DFT results

[r2SCAN] Sr3TiGeO7 (No. 107) (remark: without LO-TO splitting): highest phonon wavenumber at q = 0 (without LO–TO splitting) = 698 cm-1